DFT results

the gas-phase reaction SiH3(iPr) → SiH3 + iPr | a collision-limit estimate on ωB97M(2)//PBE0-D3(BJ) (remark: not checked against measurements) | upper-bound log10 k(p→∞) at 200 °C, with k in s⁻¹ -19.0 | upper-bound log10 k(p→∞) at 300 °C, with k in s⁻¹ -12.4 | upper-bound log10 k(p→∞) at 400 °C, with k in s⁻¹ -7.8
InGaZnO4 (P2/m), V(In)-Ga(Zn), Ga and Zn ordered in rows, charge -1, spin 1/2, on the In site with 6 O at a mean 2.19 Å, about Cs symmetry, nucleus: O with 1 Zn at 2.02 Å and 2 In at 2.22 to 2.23 Å, with the most spin | hybrid DFT (HSE06) | local p-channel spin population (PAW-sphere projection) 0.725 electrons
TaI2* + H* → TaI* + HI* on Si-terminated TaSi2(10-12) | r2SCAN+rVV10//rev-vdW-DF2 (remark: this method puts whole depositions too far uphill; the surface itself rearranges) | reaction energy for separately adsorbed reactants and products 1.70 eV
Si-substituted Pca2₁ Hf0.5Zr0.5O2, 6.25% of cation sites, (111) growth plane, -2% biaxial strain, disorder represented by a single quasi-random Hf15Zr15Si2O64 supercell | r2SCAN+rVV10 | ρ 8.119 g/cc | effective polar phonon frequency 283 cm-1
isolated neutral Sc–Y atom pair, lowest-lying state found, measured from the free-atom dissociation limit | scalar-relativistic PBE0 (remark: not checked against measurements) | interatomic potential at 0.6 Å 834.2 eV | interatomic potential at 0.7 Å 511.3 eV | interatomic potential at 0.8 Å 319.6 eV | interatomic potential at 0.9 Å 200.4 eV | interatomic potential at 1 Å 129.5 eV | interatomic potential at 1.1 Å 84.75 eV
silicon vacancy close to the Si(001)/Si4O5N2 interface, 8.9 Å into the Si from interface 2, Si coordination 4 | TASK (remark: one site in one model; one charge is only metastable; a nearby site is lower; a lower state of another sort isn't counted; a broken-symmetry spin state; the same calculation in HSE06 missed its lab check) | +1/0 trap level above the silicon valence band edge -0.20 eV
α-BeO, Ru(Be) center, using elemental reference phases for the atomic chemical potentials | hybrid DFT (HSE06) (remark: a hybrid suits this metal reservoir poorly; not checked against measurements) | ΔE_f(q = -1) with the Fermi energy at the VBM 14.42 eV | ΔE_f(q = -2) with the Fermi energy at the VBM 22.14 eV | ΔE_f(q = -3) with the Fermi energy at the VBM 30.15 eV | ΔE_f(q = -4) with the Fermi energy at the VBM 38.85 eV
amorphous In-Ga-Zn oxide (In:Ga:Zn = 5:1:3), O atom (bonded to 2 In and 2 Zn at 1.95 to 2.17 Å), defect-free, quenched sample 2 | HSE06 on r2SCAN geometries (remark: such values missed their lab check; a learned potential made the glass) | electric quadrupole coupling constant C_Q of the O-17 nucleus -1.84 MHz